Within LDA, Bi2GeTe4 (R-3m, no. 166) is found to have a CBM effective mass of 0.09 mₑ.
C12H6S6 (C2/c, no. 15) (same cell size and shape as C12H6Se6) was studied in r²SCAN+D3(BJ) (remark: doubtful), where its CBM effective mass equals 2.24 mₑ.
Al3As4Ga2Sb (Imm2, no. 44) was studied in r2SCAN (remark: doubtful), where its CBM effective mass equals 0.12 mₑ.
C4H3Cl2NS (P21/c) was studied in TASK, where its CBM effective mass equals 2.69 mₑ.
Within TASK, LiO6Pb2Sc (R3, no. 146) is found to have a CBM effective mass of 0.49 mₑ.
Within HSE06+D3(BJ), C8H6N2S6 (P21/c, no. 14) (at a pressure of 1 GPa) is found to have a CBM effective mass of 0.57 mₑ.
Within LDA, Pb2SnTiO6 (Fm-3m) is found to have a CBM effective mass of 0.29 mₑ.
Within TASK, B7P3As2Sb2 (R3m) is found to have a CBM effective mass of 0.33 mₑ.
Within r2SCAN, BaNa2GeSSe3 (P1) is found to have a CBM effective mass of 0.48 mₑ.
Within MS0, CaK2Se2 (P-3m1, no. 164) ((10-10) in-plane biaxial strain of +1.6%) is found to have a CBM effective mass of 0.30 mₑ.
Sc2Se3 (Fddd, no. 70) (+3% [001] uniaxial strain, lateral dimensions fixed) was studied in LDA (remark: doubtful), where its CBM effective mass equals 0.44 mₑ.
LaSiTe3 (P-31m, no. 162) was studied in PBEsol, where its CBM effective mass equals 0.50 mₑ.
Within r²SCAN+D3(BJ), C5H5FBrN (P21/m) (at 6 GPa) is found to have a CBM effective mass of 1.22 mₑ.
C6H2Cl4 (P21/c, no. 14) was studied in rVV10, where its CBM effective mass equals 2.03 mₑ.
Within r²SCAN+D4, C22H12S2 (P21, no. 4) (at a pressure of 4 GPa) is found to have a CBM effective mass of 1.51 mₑ.
Within PBEsol, GaInS3 (P61, no. 169) (at a pressure of 4.5 GPa) is found to have a CBM effective mass of 0.20 mₑ.
Within PBEsol, O8Sr2Zr3 (C2/m, no. 12) is found to have a CBM effective mass of 1.22 mₑ.
Within mBJ, GaO3Y (R3c, no. 161) is found to have a CBM effective mass of 0.55 mₑ.
Ba2GeO4 (Ama2, no. 40) was studied in LDA, where its CBM effective mass equals 0.38 mₑ.
C6H6N2O2S (P-1, no. 2) was studied in rVV10, where its CBM effective mass equals 2.52 mₑ.
Cs2F5KOSn (I4mm, no. 107) was studied in PBEsol, where its CBM effective mass equals 0.55 mₑ.
Ga2TeS (R3m) (-1% uniaxial strain along [1-100]) was studied in r²SCAN+D3(BJ), where its CBM effective mass equals 0.20 mₑ.
Within LDA, GeO4Sn (I41/amd, no. 141) is found to have a CBM effective mass of 0.17 mₑ.
Within rev-vdW-DF2, W3MoS8 (Imm2) (-2% biaxial strain in the (010) plane) (remark: doubtful) is found to have a CBM effective mass of 0.50 mₑ.